DFT results

compound & space group & system & method & result \\
\hline
YMnGe & - & (001) slab, about 14 Å thick (on the ordered crystal's own axes), with Ga for the outermost Y & HISS & calculated bandgap 0.00 eV \\
(110) FeCoAl₂ surface & Fm-3m, cubic & 10.0 Å film & PBEsol & total magnetic moment per atom 0.28 Bohr magnetons per atom \\